TASK predicts that nitrogen substituting for oxygen near the interface of amorphous Al₂O₃ on amorphous InGaZn₄O₇ (d_int = 2.2 Å (in a-InGaZn₄O₇, from interface #1)) (remark: one site in one model; the same calculation in HSE06 missed its lab check) has a (0/-1) charge transition level above the a-InGaZn₄O₇ VBM of 1.10 eV.
LAK on r2SCAN geometries gives an O atom (bonded to 2 In and 1 Ga; 3.79 Å from the defect) at an O vacancy with one H 2.5 Å away (charge -1; as H on metal; the missing O was bonded to 4 In; the metals nearest to the vacant site are In at 1.9 Å, In at 2.0 Å, In at 2.5 Å, In at 2.7 Å and Ga at 3.6 Å) in a-InGaZnO₄ at a low density of 5.53 g/cm³ (remark: such values missed their lab check; a learned potential made the glass; metals trap two of the electrons, and in HSE06 such forms are almost never as stable as charge +1; includes a lasting rearrangement of the glass) an electric quadrupole coupling constant C_Q of the O-17 nucleus of 6.39 MHz.
PBEsol predicts that an Al-site vacancy neighboring a N interstitial defect in cubic Zr₃Al in Pm-3m (remark: not checked against measurements; probably only metastable against splitting into two defects) has a ΔEf relative to the most stable N site (Zr-rich limit set by E_f = 0 for a native defect) of 1.92 eV, a ΔEf relative to the most stable N site (Al-rich limit set by E_f = 0 for a native defect) of 3.22 eV and a formation energy above that of the most favorable N site, for chemical potentials at the middle of their allowed range of 2.57 eV.
r2SCAN gives a Si dangling bond (backed by two Si and one Ge, a centre of the Pb family) near the interface of SiO2 on Si0.5Ge0.5(001) strained to Si (0.9 Å into the Si0.5Ge0.5 from interface 1, total charge 0, reaction: Si-H + H2O → Si-OH + H2) (remark: one path at one site in one model; not checked against measurements) a transition state (TS) energy with the non-interacting neutral passivated defect and H₂O gas molecule as the reference of 1.36 eV and an energy of the reaction end point, taking the isolated charge-neutral passivated site plus H₂O(g) as zero of -0.49 eV.
r2SCAN+rVV10//rev-vdW-DF2 predicts that the reaction Ru(C2H5)Cp(CO)2(g) + 71/12 O3(g) → Ru(s) + 9 CO2(g) + 13/4 H2(g) + 7/4 H2O(g) (remark: this method missed its lab check, putting depositions too far uphill) has an electronic energy of reaction of -46.39 eV, a Gibbs reaction energy at 200 °C, all gases at 1 bar each of -50.89 eV, a Gibbs reaction energy at 300 °C, all gases at 1 bar each of -51.76 eV and a Gibbs reaction energy at 400 °C, all gases at 1 bar each of -52.63 eV.
ωB97M-V//ωB97X-D3(BJ) predicts that the product complex of the gas-phase silylation MoH2Cp2 + Si2Cl6 → MoH(SiCl3)Cp2 + SiHCl3 (multiplicity: singlet) (remark: not checked against measurements) has a H_rel (298 K, separated reactants as zero) of -121.6 kJ/mol.
harmonic transition-state theory on RPBE//rev-vdW-DF2 predicts that the reaction Cu(iPr-amd)* → Cu(CH3CH(CH2)NC(CH3)NCH(CH3)CH3)* + H* on Al-terminated θ-CuAl2(001) precovered with 21.9 Cu per nm² (1.83 nm² cell, iPr-amd: N,N'-diisopropylacetamidinate) (remark: the surface itself rearranges; counts from the reactant's rearranged layer; the top may be too high, as its layer is in a higher form than the reactant's; the layer is metastable; may be too fast, as any rise to the separated fragments isn't counted) has a log10 of the reactive sticking probability at 300 °C of -0.1.
rev-vdW-DF2 predicts that SiH₃Br adsorbed on the TiSi₂ (131) facet terminated by silicon and titanium (C54 structure, a axis shortest, c axis longest) (remark: this method missed its lab check; some starts fell apart, so it may be short-lived) has an E_ads (negative if bound) of -1.68 eV and a formation energy taking SiH₄(g), HBr(g) and H₂(g) as reference states of -2.42 eV.
PBEsol on r2SCAN geometries gives Nb on Ni's site in NiAl in Pm-3m (rich limits set by the pure elements or spontaneous vacancies, ignoring other compounds) (remark: not checked against measurements) a dissolution energy of Nb from bulk Nb (Ni-rich) of 2.66 eV and a dissolution energy of Nb from bulk Nb (Al-rich) of 1.54 eV.
B3LYP-D4/C-PCM gives the second intermediate in the H₃PO₄-assisted hydrolysis of the Si–N bond of Si(NH₂)(OH)₂-NH₂ (silicon nitride cluster model) in aqueous solution (3 further explicit waters, etchant at 1 mol/L, associative path; at this point: adduct) a d(Si–N) for the bond to the leaving group of 1.742 angstrom.
r2SCAN gives (111) cleavage with Sn replacing Cu atoms at the fracture plane in cubic copper (Cu) in Fm-3m (Sn in the uncleaved crystal, Sn areal density 4.52 nm⁻², i.e. 1 per 4 primitive 2D cells, uncharged cell, interlayer spacing 2.06 Å at the cut) (remark: estimated from the stress that remains) an out-of-plane expansion at the sheet of 0.24 angstrom.
PBEsol ΔSCF on r2SCAN+rVV10 geometries predicts that a Mo atom (in Cl2MoO2; bonded to 2 O and 2 Cl, and to 2 F of the surface) of reacted MoO2Cl2 (turned into Cl2FMoO2 (with F from the slab, on F and Sn)) on fluorinated rutile SnO2(110), with 4.7 terminal F and 4.7 bridging F per nm² (coverage 0.78 per nm²) (remark: its lab check passed, but had no case like this; its calibration, in a metal, may not carry over; other products may be lower; functionals disagree widely; less sure for a transition metal in a compound) has an EB(Mo 3d5/2) (adsorbate-free surface E_vac = 0, calibrated to one experimental line) of 238.85 eV.
r2SCAN+rVV10 gives a surface Hf atom (bonded to 6 O, and to O of the adsorbate; 2.0 Å below the adsorbate-free surface's top heavy atom) beside intact adsorbed MoO2Cl2 on hydroxylated monoclinic HfO2(-111), with 2.3 terminal OH, 2.3 bridging OH and 2.3 H2O per nm² (coverage 0.76 per nm²) (remark: a bond of the surface opens) a minimum bond distance r_min(Hf–O) of 2.00 angstrom, a distance from Hf to its farthest bonded O neighbor of 2.47 angstrom and a substrate–adsorbate bond distance d(Hf–O) of 2.20 angstrom.
r2SCAN on r2SCAN+rVV10 geometries predicts that a C atom (in C12H21O5Ti; bonded to 3 H and O; one of 2 alike) of the adsorbed product of the step O-Ti(C5Me5)(OMe)2* + O3 → O-Ti(OMe)2(C5Me5O3)* (earlier: Ti(C5Me5)(OMe)3 binds at O-H and loses OMe as MeOH) on α-cristobalite SiO2(101) with 4.9 single silanols per nm² (coverage 0.61 per nm²) (remark: the product may have lower forms) has a net Bader charge of the carbon atom in the ground state of 0.48 e, a final-state partial charge on C from Bader analysis, including the charge of the core hole of -0.58 e, a core-hole-induced increase in the adsorbate's Bader electron count (overestimates CT) of 0.10 and an initial-state C 1s CLS range over like atoms (max − min) of 0.12 eV.
LAK ΔSCF on r2SCAN geometries gives an O atom (neighbours Ga at 1.90 Å (which has 4 O), Zn at 2.02 Å (4 O), In at 2.10 Å (5 O), Zn at 2.41 Å (5 O); 2.47 Å from the defect) at an O vacancy (charge 0; the missing O was bonded to 1 In, 1 Ga and 2 Zn; nearest metals Zn at 1.6 Å, Zn at 1.7 Å, In at 2.2 Å, Ga at 2.4 Å and Zn at 2.8 Å) in amorphous In-Ga-Zn oxide (In:Ga:Zn = 1:3:6) (remark: not checked against measurements; a learned potential made the glass) a XPS chemical shift ΔEb of the O 1s level relative to its mean in the defect-free film of -0.15 eV.
ωB97X-D3(BJ) predicts that the transition state for the gas-phase silylation reaction CoCl₂ + Si₂H₆ → Co(SiH₃)Cl + SiH₃Cl (quartet (S = 3/2) route) has a magnitude of the imaginary wavenumber of 254 cm^-1, a Co–Si distance for the extra bond between the two reactants of 2.34 angstrom, a Mayer bond order (MBO) of the additional Co–Si bond linking the reactants of 0.52, a Co–H distance for the extra bond between the two reactants of 1.85 angstrom, a Mayer bond order (MBO) of the additional Co–H bond linking the reactants of 0.26 and a Hirshfeld charge of the first reactant fragment of -0.11 e.
PBEsol gives a single P adatom on monolayer h-BN (remark: not checked against measurements; functionals disagree on its spin) an adsorption energy referenced to the isolated gas-phase atom (negative if bound) of -0.231 eV.
PW6B95-D3(BJ)//ωB97X-D3(BJ) gives the homogeneous gas-phase protolytic reaction between AlHCl₂ and H₂ producing AlH₂Cl and HCl a reaction enthalpy ΔHr (298 K) of 146.8 kJ/mol.
HSE06 on r2SCAN geometries gives an O atom (bonded to 3 In and 1 Zn; 3.66 Å from the defect) at an O vacancy holding one H (charge +1; as H on metal; the missing O was bonded to 2 In and 2 Zn; nearest metals Zn at 1.9 Å, In at 2.2 Å, In at 2.3 Å, Zn at 2.7 Å and In at 3.8 Å) in amorphous In-Zn oxide (In:Zn = 5:1) (remark: such values missed their lab check; a learned potential made the glass) an electric quadrupole coupling constant C_Q of the O-17 nucleus of 1.58 MHz.
r2SCAN with HSE06 band edges predicts that a substitutional Be impurity at the Al site in YAG (YAG) in Ia-3d (Wyckoff position 24d, 4-fold coordinated by O, mean distance 1.77 Å, chemical potentials at the lowest formation energy: Δμ(Be) = -4.85 eV, Δμ(Al) = -6.85 eV (referenced to the elements)) (remark: not checked against measurements) has an E_form at the VBM (q = +2) of 0.39 eV, an E_form at the VBM (q = -1) of 3.45 eV and an E_form (EF at midgap) of 0.32 eV.
HSE06 gives Ga on C's site in Si2CN4 in Aea2 (remark: the carriers may be the host's own; a charge may not be stable; the host's gap may be too narrow; not checked against measurements) a (−1/−3) transition level above the valence band of 4.68 eV and a (−1/−3) transition level below the conduction band of 1.10 eV.
HISS predicts that oxygen vacancy near the Al₂O₃/Si(001) interface (5.3 Å into amorphous Al₂O₃ from interface 2, the lower (001) face of Si against Al₂O₃, site bonded to 3 Al) (remark: one site in one model; includes a wider rearrangement of the stack; not converged with the cell's size; a lower structure may be missing; the same calculation in HSE06 missed its lab check) has a Hubbard U of the defect level, U_eff, with q = +1 as the middle charge state of -0.80 eV.
PBEsol on r2SCAN+rVV10 geometries predicts that a Pca2_1 Hf₀.₅Zr₀.₅O₂(111) ferroelectric capacitor with Rh(111) electrodes under short-circuit boundary conditions (6 cation planes thick, ordered alloy, fcc Rh strained to fit the film, abrupt single-domain model, polarization counted from cubic fluorite, with 1/2 F added for each outermost cation at its top interface) (remark: not checked against measurements) has a Eup − E_down per unit area of -0.14 J/m2.
PBEsol ΔSCF on HSE06 geometries predicts that an As atom (bonded to 3 Ga at 2.37 to 2.46 Å and 1 Mg at 2.50 Å; bonded to the added Mg; 2.2 Å into the GaAs from the interface) at a Ga dangling bond (backed by two As and one O) with Mg in place of the Ga (charge 0; at the interface) in a stack of Al₂O₃ on the Ga-terminated (001) face of GaAs (remark: atoms' shifts narrowly missed their lab check; one small model of the interface; includes a wider rearrangement of the stack; atoms move off their sites; the defect has rebonded away from its first site) has a change in the same atom's As 3d binding energy on introducing the defect of -0.26 eV, a ΔEB^initial(As 3d) vs. the same atom without the defect of -0.37 eV and a contribution of final-state screening to the arsenic 3d XPS shift compared with the same atom without the defect of 0.11 eV.
optB86b-vdW on r2SCAN geometries gives Hf diffusion by exchange with a vacancy in cubic trimolybdenum silicide (Mo₃Si) in Pm-3n (substitutional on the Mo site, paired with V_Mo) (remark: the same calculation in r2SCAN missed its lab check) an activation energy of diffusion at a fixed vacancy concentration of 2.96 eV.
PBE0-D3(BJ)/SMD//B3LYP-D4 with no outer waters gives the aqueous conversion of [Ce(C6H4NO2)(H2O)7]²⁺ (capped square antiprismatic, doublet, ligand bound by 1 carboxyl O and 1 ring N) to [Ce(C6H4NO2)(H2O)5]²⁺ (pentagonal bipyramidal, doublet, ligand bound by 1 carboxyl O and 1 ring N) (balanced by liquid water; ligand, in any protonation state: picolinate) (remark: not checked against measurements) a ΔG° at 25 °C of -2.9 kJ/mol.
PBEsol gives tetragonal (P42/nmc) HfO₂:Lu with Lu at a cation-site fraction of 6.25% and compensating V_O at an O-site fraction of 1.56% (Hf₃₀Lu₂O₆₃ SQS supercell, one configuration, matched to the polar phase's (111) plane at 0% biaxial strain, own lowest-energy orientation) (remark: the same calculation in r2SCAN+rVV10 missed its lab check; the tetragonal cell is distorted, and is tetragonal only on average) a mean static dielectric constant at fixed strain of 47.1, a static relative permittivity perpendicular to the film plane, strain held fixed, 4-fold axis inclined about 55° to the normal of 40.4, a smallest principal static relative permittivity, strain-clamped of 19.9, an ε2^S (static, ε1^S ≤ ε2^S ≤ ε3^S, principal values) of 46.6 and a highest principal static relative permittivity at constant strain of 74.8.
r2SCAN with semicore states gives an O atom (bonded to 2 In and 2 Zn at 1.95 to 2.26 Å) in non-crystalline In-Zn oxide of metal composition In:Zn = 2:1 (defect-free, melt-quenched sample 3) (remark: such values missed their lab check; a learned potential made the glass; the sign means little, as η is near 1) an electric quadrupole coupling constant C_Q of the O-17 nucleus of 2.80 MHz.
r2SCAN predicts that N on O's site near the interface of amorphous Al2O3 on amorphous InGaZnO4 (2.5 Å into the amorphous InGaZnO4 from interface 1) (remark: one site in one model; a metastable level in HSE06; the glass itself may hold the carrier; the same calculation in HSE06 missed its lab check) has a (0/-1) charge transition level above the a-InGaZnO₄ VBM of 0.87 eV.
r2SCAN+rVV10 predicts that the band of the Si-N stretch of NH bonded to Hf and Si (mixed with the rock of NH2 bonded to Si; one mode per cell) at the reacting site after the step N-H* + HfCp(NMe2)3 → N-Hf(C5H5)(NMe2)2* + HNMe2 on β-Si₃N₄(0001) functionalized with NH₂ at 6.0/nm² and NH at 6.0/nm² (in-plane cell area of 1.5 nm²) (remark: such values missed their lab check in r2SCAN+rVV10; the product may have lower forms) has an ω_harm of 894 cm^-1.
r2SCAN + one-dimensional multiphonon theory with HSE06 coupling predicts that a H interstitial defect neighboring a substitutional W impurity at the Hf site in ordered Hf₀.₅Zr₀.₅O₂ in Pc (spin-polarized, total moment 1 μB at charge state 0 and 2 μB at charge state -1, not the lowest-energy structure but a metastable one at charge state 0) (remark: from an extrapolated curve; such values missed their lab check badly, and real capture can be far faster) has an electron capture cross section by direct multiphonon emission at 300 K for the defect in charge state 0 of 5.7e-15 cm².
r2SCAN with HSE06 band edges gives a substitutional Br impurity at the F site in orthorhombic yttrium fluoride in Pnma (at the 4c position surrounded by 3 Y and 8 F atoms at 2.63 Å on average, taking μ from the elemental phases) (remark: not checked against measurements) an E_form (EF at midgap) of 5.32 eV and a favored charge state for the Fermi level at the gap center of 0.00 e.